Simulation summary

formula & symmetry & system & method & result \\
\hline
Sn$_2$CdPbTe$_4$ & Imma & - & PET-OMat-S (machine-learned potential) & heat of formation -0.32 eV atom⁻¹ \\
Sr$_2$Te$_5$Se & Cmm2 & - & B3LYP & median energy of optical transitions 4.258 eV \\
Ca$_3$NSb & P6$_3$/mmc & Se incorporated on the Sb sublattice, substitution level 1/6 & HSE06 hybrid DFT & computed widest band gap in the vicinity of the Fermi level 1.239 eV; computed E$_{LUMO}$ − E$_{HOMO}$ 0.000 eV \\
B$_3$Si & Imma & Fe incorporated on the Si sublattice (site 1 of 2), substitution level 1/8 & SOGGA11 & total spin magnetic moment of the cell 2.008 Bohr magnetons; maximum site-projected spin moment 2.153 Bohr magnetons \\